NbReSi(10-10) surface in No. 189, 6.0 Å thick | r2SCAN (remark: doubtful: it includes the strain energy of another functional's geometry) | surface energy: 2.87 J/m²
rhombohedral In2O3(0001) surface, 4.9 Å thick | LDA | ionization energy: 6.10 eV; vs measured: In2O3 (Ia-3): ionisation energy = 8.15 eV
CsNaBeF4 in No. 173 | PBEsol | highest zone-centre vibration of the computed cell: 821.1 cm⁻¹
α-LiAlO2(11-20) surface, 5.6 Å thick | PBE+D3(BJ) | electron affinity: 2.39 eV
GaAlN2 in No. 8, biaxially strained by -3.6% in the (100) plane, i.e. {0001} in hexagonal notation | PBE | theoretical widest gap near the Fermi level: 2.931 eV | theoretical gap between filled and empty levels: 2.931 eV
TaMn2Al in Fm-3m, (110) surface, 8.4 Å film | PBEsol | density of states within about 0.2 eV of the Fermi level: 0.932 states/eV per atom | spin polarisation near the Fermi level: -37.29 % | largest spin moment on one atom: 2.247 μB
NbWSe4 in Cm, sheet, 1 layer | LDA | work function: 5.61 eV
IrPtSi2 in No. 26 | PBE | lattice constant a: 3.573 Å | lattice constant b: 6.083 Å | lattice constant c: 5.490 Å | density: 12.34 g/cm³ | mean distance to the nearest neighbour: 2.422 Å | shortest distance between two atoms: 2.410 Å
ScB2N3(100) surface in No. 12, 10.6 Å thick | PBE | mean distance to the nearest neighbour: 1.584 Å | distance between the film's outermost nuclei: 8.975 Å | shortest distance between two atoms: 1.434 Å
SiGe in Cm, neutral Si vacancy (site 1 of 6), 36-atom cell | r2SCAN | theoretical gap between filled and empty levels: 0.000 eV
Zr2GeSiO8 in No. 115 | PBEsol | lattice constant a: 5.918 Å | lattice constant c: 8.388 Å
YScAl2N4 in No. 1 | r2SCAN (remark: doubtful) | electron effective mass: 0.40 electron masses
CoPt2NiAl4 in No. 38, neutral cobalt antisite on the aluminum site (site 1 of 2), +1.5% biaxial strain in the (001) plane of the ordered structure, 32-atom supercell, referenced to the pure elements | PET-OMat-S (machine-learned potential) | formation energy: 1.44 eV
LaB12(001) surface in No. 225, 11.4 Å thick | WC (remark: doubtful: it includes the strain energy of another functional's geometry) | surface energy: 3.35 J/m²
NbWS2Se2 in No. 156, iron dopant on a niobium site, 1 in every 4 substituted | PBE+D3(BJ) | lattice constant a: 3.250 Å | lattice constant c: 12.32 Å | mean distance from the doped site to its 6 nearest neighbours: 2.385 Å | change in volume per atom: -2.389 %
In2Al3As4P in No. 44 | PBEsol | electron effective mass: 0.08 electron masses
VCo3(100) surface in No. 139, 6.9 Å thick | PET-OMat-S (machine-learned potential) | surface energy: 2.85 J/m²
BaCuF4 in No. 36 | PBEsol | largest spin moment on one atom: 0.720 μB
GaAl2 in I4/mmm, (001) surface, 11.7 Å film | LDA | work function: 4.19 eV
CuP2(001) surface in No. 14, 7.0 Å thick | PBE | work function: 5.22 eV
BaSr2Si6N2O12 in P-3 | MACE-MPA-0+D3(BJ) (machine-learned potential) | elastic Debye temperature: 436.0 K
Sb6Se2Te7 in No. 12, 2D form, 2 layers thick | PET-OMat-S+D3(BJ) (machine-learned potential) | cleavage energy: 0.40 J/m²
Ga3AlN3P in P3m1 | LDA | density of states within about 0.4 eV of the Fermi level: 0.067 states/eV per atom
SnSiO4 in No. 141, neutral tin vacancy, 36 atoms per supercell, pure elements as reference | PBEsol (remark: doubtful: it includes the strain energy of another functional's geometry) | formation energy: 11.66 eV